{"formula": "ZrSiO4", "sg": "I41/amd", "case": "F on O's site next to Y on Zr's site, charge +1, spin 1/2, about C1 symmetry, nucleus: Y with 7 O at 2.15 to 2.62 Å and 1 F at 2.34 Å, part of the defect, 2.62 Å from the atom with the most spin", "xc": "PBEsol on HSE06 geometries", "Voronoi spin population of the atom [electrons]": 0.002}
{"formula": "ordered Hf0.5Zr0.5O2", "sg": "Pc", "case": "Vac_O–Ta_Hf complex, polar orthorhombic phase, Hf and Zr in alternate (001) planes, charge -2, spin 1/2, on the O site with 1 Hf and 2 Zr at a mean 2.11 Å, about C1 symmetry, nucleus: Zr with 6 O at 2.16 to 2.46 Å and 1 Ta at 2.83 Å, 2.83 Å from the atom with the most spin", "xc": "r2SCAN on HSE06 geometries", "Voronoi spin population of the atom [electrons]": 0.094}
{"formula": "4H-SiC", "sg": "P6_3mc", "case": "F_C–C_Si complex, 4H polytype, charge 0, spin 1/2, on the hexagonal site of Si and the quasi-cubic site of C, about Cs symmetry, nucleus: Si with 4 C at 1.89 to 1.93 Å, 3.02 Å from the atom with the most spin, mean of 2 alike", "xc": "r2SCAN on HSE06 geometries", "Voronoi spin population of the atom [electrons]": 0.014}
{"formula": "ferroelectric orthorhombic HfO2", "case": "Sc_Hf–N_O complex, charge +1, spin 1/2, on the O site with 3 Hf at a mean 2.10 Å, about C1 symmetry, nucleus: Hf with 7 O at 2.09 to 2.29 Å, 3.08 Å from the atom with the most spin", "xc": "DFT-HSE06", "remark": "the electron may be partly the host's own", "Voronoi spin population of the atom [electrons]": 0.008, "atomic s spin population ρs (PAW sphere) [electrons]": 0.001, "PAW-sphere p spin population of the atom [electrons]": 0.001, "atomic d spin population ρd (PAW sphere) [electrons]": 0.006}
{"formula": "wurtzite AlN", "sg": "P63mc", "case": "B on Al's site next to O on N's site, charge 0, spin 1/2, about Cs symmetry, nucleus: Al with 4 N at 1.87 to 1.92 Å, 3.09 Å from the atom with the most spin, mean of 2 alike", "xc": "DD-PBE0 on HSE06 geometries", "Voronoi spin population of the atom [electrons]": 0.012}
{"formula": "cubic Y2O3", "sg": "Ia-3", "case": "Ca on Y's site next to Ge on Y's site, charge +1, spin 1/2, on the Y site with 6 O at a mean 2.28 Å and the Y site with 6 O at a mean 2.28 Å, about C1 symmetry, nucleus: Y with 6 O at 2.20 to 2.46 Å, 2.23 Å from the atom with the most spin", "xc": "DFT-HSE06", "Voronoi spin population of the atom [electrons]": -0.013, "atomic s spin population ρs (PAW sphere) [electrons]": -0.002, "PAW-sphere p spin population of the atom [electrons]": -0.007, "atomic d spin population ρd (PAW sphere) [electrons]": -0.015}
{"formula": "Ge", "case": "substitutional vanadium atom, at the measured lattice, charge -1, spin 1, about Td symmetry, nucleus: Ge with 4 Ge at 2.44 to 2.45 Å, 6.19 Å from the atom with the most spin, mean of 12 alike", "xc": "DD-PBE0 on HSE06 geometries", "Voronoi spin population of the atom [electrons]": -0.003}
{"formula": "zinc-blende InP", "sg": "F-43m", "case": "Mg on In's site next to a vacancy of P, charge +1, spin 1/2, about C3v symmetry, nucleus: In with 3 P at 2.52 Å, with the most spin, mean of 3 alike", "xc": "PBEsol on HSE06 geometries", "remark": "this charge is never the stable one", "Voronoi spin population of the atom [electrons]": 0.181}
{"formula": "Si", "case": "Mn_i–Au_Si complex, charge 0, spin 2, about Cs symmetry, nucleus: Si with 3 Si at 2.33 to 2.38 Å, 1 Au at 2.47 Å and 1 Mn at 2.73 Å, 2.73 Å from the atom with the most spin, mean of 2 alike", "xc": "r2SCAN on HSE06 geometries", "remark": "sensitive to the k-mesh", "Voronoi spin population of the atom [electrons]": -0.089}
{"formula": "hexagonal La2O3", "case": "Vac_O–Zr_La complex, charge +2, spin 1/2, on the O site with 4 La at a mean 2.39 Å, about C3v symmetry, nucleus: Zr with 6 O at 2.14 to 2.18 Å, part of the defect, 4.04 Å from the atom with the most spin", "xc": "r2SCAN on HSE06 geometries", "Voronoi spin population of the atom [electrons]": 0.056}
{"formula": "β-Si3N4", "case": "Ti_Si–P_Si complex, charge 0, spin 1/2, about C1 symmetry, nucleus: Si with 4 N at 1.68 to 1.76 Å, 2.99 Å from the atom with the most spin", "xc": "r2SCAN on HSE06 geometries", "Voronoi spin population of the atom [electrons]": 0.017}
{"formula": "monoclinic ZrO2", "sg": "P21/c", "case": "F on O's site next to interstitial F, charge +1, spin 1/2, on the O site with 3 Zr at a mean 2.09 Å, about C1 symmetry, nucleus: F with 3 Zr at 2.23 to 2.25 Å, 1 F at 2.24 Å and 3 O at 2.44 to 2.54 Å, part of the defect, 3.53 Å from the atom with the most spin", "xc": "PBEsol on HSE06 geometries", "Voronoi spin population of the atom [electrons]": 0.002}
{"formula": "zinc-blende Si0.5Ge0.5", "sg": "F-43m", "case": "H_i–Ga_Si complex, an ordered alloy, charge -1, spin 1/2, about Cs symmetry, nucleus: Ge with 4 Si at 2.39 to 2.40 Å, 5.8 Å from the atom with the most spin, mean of 2 alike", "xc": "PBEsol on HSE06 geometries", "remark": "this charge is never the stable one; probably depends on the cell's size", "Voronoi spin population of the atom [electrons]": 0.009}
{"formula": "GaN", "case": "Hg_Ga defect, charge +1, spin 1, about Cs symmetry, nucleus: Hg with 4 N at 2.12 to 2.29 Å, part of the defect, 2.28 Å from the atom with the most spin", "xc": "DD-PBE0 on HSE06 geometries", "Voronoi spin population of the atom [electrons]": 0.150}
{"formula": "C", "sg": "Fd-3m", "case": "Be on C's site next to a vacancy of C, charge +1, spin 1/2, about Cs symmetry, nucleus: C with 4 C at 1.54 to 1.57 Å, 2.44 Å from the atom with the most spin", "xc": "r2SCAN on HSE06 geometries", "remark": "may not be the lowest state of this charge", "Voronoi spin population of the atom [electrons]": 0.020}
{"formula": "alpha-quartz SiO2", "case": "Ir_i defect, charge +2, spin 1/2, about C1 symmetry, nucleus: Ir with 5 O at 2.01 to 2.47 Å, part of the defect and with the most spin", "xc": "r2SCAN on HSE06 geometries", "Voronoi spin population of the atom [electrons]": 0.836}
{"formula": "theta-Al2O3", "case": "Vac_O–Si_Al complex, charge 0, spin 1/2, on the Al site with 4 O at a mean 1.77 Å and the O site with 3 Al at a mean 1.79 Å, about C1 symmetry, nucleus: Si with 3 O at 1.70 to 1.75 Å and 1 Al at 2.45 Å, part of the defect, 3.27 Å from the atom with the most spin", "xc": "DFT-HSE06", "Voronoi spin population of the atom [electrons]": 0.154, "atomic s spin population ρs (PAW sphere) [electrons]": 0.041, "PAW-sphere p spin population of the atom [electrons]": 0.035, "atomic d spin population ρd (PAW sphere) [electrons]": 0.012}